DFT results

With HSE06-D3(BJ)//r2SCAN+rVV10 with a ωB97M-V cluster correction, we obtain for the reaction Si-H* + Al2Me6 → Si-Al2Me5* + CH4 (ligand exchange on a hydrogen-ended surface) on Si(100)-2×1 slab with the dangling bond of every dimer atom saturated by one H (calculated in a cell of 1.18 square nanometers) (remark: not checked against measurements) an adsorption energy E_ads of the reactant (negative = exothermic) of -0.60 eV, a reaction energy with reactants and products at infinite separation of -0.86 eV, a reaction energy from isolated reactants to adsorbed products (before desorption) of -1.06 eV and an energy change on desorption of the product molecule (adsorbed → gas) of 0.20 eV. Calculations on the reaction O-H* + Ti(C5Me5)(OMe)3 → O-Ti(C5Me5)(OMe)2* + MeOH (first ligand exchange) on hydroxylated α-cristobalite SiO2(101) (single silanols, 4.9 OH/nm²) (calculated in a cell of 1.63 square nanometers) with RPBE//r2SCAN+rVV10 (remark: not checked against measurements) yield an adsorption energy E_ads of the reactant (negative = exothermic) of 0.10 eV, a reaction energy with reactants and products at infinite separation of 0.03 eV, a reaction energy at the best site found, after byproduct desorption and relative to the separated reactants of -0.05 eV, a reaction energy from isolated reactants to adsorbed products (before desorption) of 0.56 eV and an energy change on desorption of the product molecule (adsorbed → gas) of -0.52 eV.